First-principles data

| crystal | space group | theory | remark | result |
|---|---|---|---|---|
| Li4NCl | R-3m, rhombohedral | r²SCAN | without LO-TO splitting | maximum zone-center phonon frequency (no LO-TO splitting) 626 cm⁻¹ |
| La2ReO5 | I4/m, tetragonal | r²SCAN | - | F_vib(50 K) 56 meV/atom; F_vib(100 K) 54 meV/atom; F_vib(200 K) 43 meV/atom; F_vib(298 K) 23 meV/atom; F_vib(600 K) -75 meV/atom; F_vib(1000 K) -262 meV/atom |